First-principles data

Compound  System  Method  Remark  Length of the shortest oxygen–hafnium bond [angstrom]  Maximum bond distance r_max(O–Hf) [angstrom]  Bond length between surface O and adsorbate Mo [angstrom]
hydroxylated m-HfO2(-111) slab with 2.3 singly coordinated and 2.3 bridge-bonded OH groups per nm² of surface  surface O atom (bonded to 3 Hf, and to Mo of the adsorbate; 1.1 Å below the adsorbate-free surface's top heavy atom) beside intact adsorbed MoF6, adsorbed at a surface density of 0.76 × 10¹⁴ per cm²  r²SCAN+rVV10  partly dissociated, with a bond stretched by over 18%  2.26  2.40  1.95